Simulation summary

| formula | symmetry | functional | result |
|---|---|---|---|
| Ca2RuZnN (calcium ruthenium zinc nitride) | #123 | r²SCAN | average Bader volume per Ca atom 13.5 Å3; average Bader volume per Ru atom 25.5 Å3; average Bader volume per Zn atom 28.6 Å3; average Bader volume per N atom 12.6 Å3 |
| La-Fe-Al compound LaFeAl3 | #221 | r²SCAN | real part of the dielectric constant at a wavelength of 633 nm 9.5; imaginary part of the dielectric function at 633 nm 17 |
| La-Mg-Ir-Al compound La2MgIr2Al | #72 | r²SCAN | nearest-neighbour Ir–Al distance 2.62 angstrom; nearest-neighbour Mg–Ir distance 2.75 angstrom; nearest-neighbour La–Ir distance 2.97 angstrom |
| Zr-Fe compound Zr2Fe | #12 | r²SCAN | main component Vzz of the EFG tensor at Fe -3.85 ×10²¹ V/m²; (Vxx − Vyy)/Vzz at the Fe site 0.70 |
| PbTcO4Cl | #12 | HSE | computed minimum direct band gap 3.22 eV; computed SOC-corrected band gap 3.05 eV; computed smallest same-k valence-to-conduction gap with SOC 3.19 eV |
| RbNbO(P2O7) | #14 | r²SCAN | inverse volume compressibility 34.0 GPa |
| Tl2PdI2Cl4 | C2/m | r2SCAN+rVV10 | hole eff. mass (7° from bc-plane normal) 0.096 m0; valence-band hole effective mass at an angle of 7° to c 7.2 m0; hole effective mass along the b axis 12 m0 |
| CeMgZn2 | Fm-3m | r²SCAN | heat of formation -0.30 eV/atom |
| Rb2GaB5O10·4H2O | #20 | r²SCAN | main component Vzz of the EFG tensor at Rb 3.22 ×10²¹ V/m²; (Vxx − Vyy)/Vzz at the Rb site 0.76; magnitude of the Rb quadrupole coupling constant 10.4 MHz; highest NQR transition frequency for Rb 5.68 MHz; main component Vzz of the EFG tensor at Ga 2.16 ×10²¹ V/m²; (Vxx − Vyy)/Vzz at the Ga site 0.91 |
| Ti-Nb-Mn compound Ti3NbMn2 | #123 | r²SCAN | Ti 3d PDOS at EF (states/eV/Ti atom) 0.61; Nb 4d PDOS at EF (states/eV/Nb atom) 0.97; Mn 3d PDOS at EF (states/eV/Mn atom) 0.92 |
| NbMn2B4 (niobium manganese boride) | #71 | r²SCAN | magnetic moment per atom 0.67 μ_B/atom |
| Cs2HgBrCl3 | #71 | r2SCAN+rVV10 | Cs 5p orbital occupancy per atom 6.0; occupied Cs 5p band centre relative to the VBM -7.13 eV; Hg 5d orbital occupancy per atom 10; occupied Hg 5d band centre relative to the VBM -5.83 eV; Br 4p orbital occupancy per atom 5.6; occupied Br 4p band centre relative to the VBM -1.87 eV |
| Hf-Rh compound Hf3Rh | #123 | r²SCAN | interstitial electron count per f.u. 0.13 |
| Ca5Po4Se | Immm | r2SCAN+rVV10 shifted to the HSE06 gap | refractive index along the a axis at 589 nm 2.77; nb(589 nm) 2.76; refractive index at 589 nm for light polarized along c 2.77 |
| Cs3Bi3USe8 (cesium bismuth uranium selenide) | #166 | r2SCAN+rVV10 | nearest-neighbour U–Se distance 2.86 angstrom; nearest-neighbour Bi–Se distance 2.95 angstrom; nearest-neighbour Cs–Se distance 3.57 angstrom |
| Co2RhCl8 (cobalt rhodium chloride) | #12 | r2SCAN+U+rVV10 | nearest-neighbour Rh–Cl distance 2.31 angstrom; nearest-neighbour Co–Cl distance 2.36 angstrom |
| Sc5As2Te2 | #64 | r²SCAN | DOS at the Fermi level 0.48 per eV per atom |
| trigonal Bi2Ge2Te5 | - | r2SCAN+rVV10 | effective mass of holes in the a–b plane 0.16 m0; m*h,∥c 0.61 m0 |
| C16H17ClN2O3 | #2 | r2SCAN+rVV10 | nearest-neighbour C–Cl distance 1.73 angstrom |
| C7H13N3O3 | #2 | r2SCAN+rVV10 | energy above the convex hull 117 meV per atom; crystal binding energy relative to isolated atoms 4.53 eV/atom; mass density 1.51 g cm⁻³ |
| Dy-Co-Al compound Dy2Co2Al | #71 | r²SCAN | magnitude of the Al quadrupole coupling constant 8.67 MHz; highest NQR transition frequency for Al 2.38 MHz |
| Ti2As (titanium arsenide) | #62 | r²SCAN | mean atoms-in-molecules (AIM) charge on Ti 0.97 e; mean atoms-in-molecules (AIM) charge on As -1.94 e |
| Pd6GaAs (palladium gallium arsenide) | #123 | r²SCAN | reflectance at a wavelength of 450 nm 66 %; reflectance at a wavelength of 550 nm 66 %; reflectance at a wavelength of 633 nm 66 %; reflectance at a wavelength of 650 nm 66 % |
| C4H8Br4O2Sn | #60 | r2SCAN+rVV10 | mean atoms-in-molecules (AIM) charge on Sn 1.96 e; mean atoms-in-molecules (AIM) charge on H 0.08 e; mean atoms-in-molecules (AIM) charge on C 0.42 e; mean atoms-in-molecules (AIM) charge on O -1.15 e; mean atoms-in-molecules (AIM) charge on Br -0.50 e |
| Ba2AgO2F | #166 | r²SCAN | F 2p orbital occupancy per atom 5.8; occupied F 2p band centre relative to the VBM -3.91 eV |
| Ca-Y-Ni compound CaYNi2 | #38 | r²SCAN | elastic tensor component C11 96.1 GPa; elastic tensor component C12 43.6 GPa; elastic tensor component C13 44.1 GPa; elastic tensor component C22 87.5 GPa; elastic tensor component C23 42.9 GPa; elastic tensor component C33 65.6 GPa |
| Y4GaS3 (yttrium gallium sulfide) | #139 | r²SCAN | barycentre of the filled part of the S 3p band referenced to the Fermi energy -5.02 eV |
| SrEuW4O12 (strontium europium tungsten oxide) | #25 | HSE | computed band-gap energy 0.00 eV |
| CrSnVO6 (chromium tin vanadium oxide) | #102 | r2SCAN + spin-orbit coupling | μ_orb of Cr (spins ∥ c) -0.027 μB; μ_orb of V (spins ∥ c) 0.002 μB; local orbital moment on Cr for spin quantisation along the a axis -0.027 μB; local orbital moment on V for spin quantisation along the a axis -0.003 μB |
| ZrNiSi2 | Cmcm | r²SCAN | average volume per atom 14.5 A^3/atom |
| rubidium graphite | #70 | r²SCAN | DOS at the Fermi level 0.20 per eV per atom |
| C12H11ClO | #9 | r2SCAN+rVV10 | main component Vzz of the EFG tensor at O -17.6 ×10²¹ V/m²; (Vxx − Vyy)/Vzz at the O site 0.19; magnitude of the O quadrupole coupling constant 10.9 MHz; highest NQR transition frequency for O 3.25 MHz; main component Vzz of the EFG tensor at Cl 33.9 ×10²¹ V/m²; (Vxx − Vyy)/Vzz at the Cl site 0.12 |